Within DFT-LDA, hexagonal LuPtP(11-20) surface [P-6m2, no. 187] (slab thickness = 10.1 Å) (remark: doubtful: it includes the strain energy of another functional's geometry) is found to have a surface energy γ of 1.74 J/m².

tetragonal CaSiN2(1 1 0) surface [I-42d, no. 122] (slab thickness = 3.7 Å) was studied in MS1, where its ionization energy equals 4.14 eV.

Within PET-OMAD-S (machine-learned potential), tetragonal Ru4Ir5 [I4/mmm, no. 139] is found to have a formation energy per atom of -0.01 eV/atom.

Within r2SCAN+D3(BJ)-ATM, Sc substituting for Ba in Ba3W2O9 [R-3c] (1 in 6) (remark: doubtful: it includes the strain energy of another functional's geometry) is found to have a ΔE_sub of 2.78 eV.

A sheet of SbVS4 [C2/m] (1 layer) was studied in HSE06+D3(BJ), where its magnetization M equals 0.33 μB per atom.

tetragonal CoIrPt2Si2 [P-4m2, no. 115] was studied in HSE12, where its calculated energy gap equals 0.00 eV.

monoclinic Ag5Cu(0 1 0) surface [Cm, no. 8] (slab thickness = 7.1 Å) was studied in HSE06 hybrid DFT (remark: doubtful: it includes the strain energy of another functional's geometry), where its surface energy γ equals 0.94 J/m².

In3AlN2As2 [Cm] was studied in r2SCAN meta-GGA, where its D(E) averaged from about 0.4 eV below to about 0.4 eV above EF equals 0.114 states/eV per atom.